With DFT (r2SCAN), we obtain for Fe13Si3 (iron silicide) [Amm2, orthorhombic] a shear modulus of elasticity of 70.3 GPa, a Young's modulus of 186 GPa, a Poisson's coefficient ν of 0.32, a volumetric mass density of 7.27 g/cc, a bulk modulus (K) of 175 GPa and a universal anisotropy index (5G_V/GR + KV/KR − 6) of 1.4.

Calculations on NaNp2Cl8 (sodium neptunium chloride) [P-1, triclinic] with r²SCAN+rVV10 yield a m*_DOS (electrons) of 5.9 m_0, an effective DOS Nc (T = 300 K) of 3.6e+20 cm^-3, a separation between the lowest conduction band and the next one of the same spin of 0.96 eV, a separation between Ec↑ and Ec↓ of 1.87 eV, a m*_DOS,h of 16 m_0 and a VB effective density of states at 300 K of 1.6e+21 cm^-3.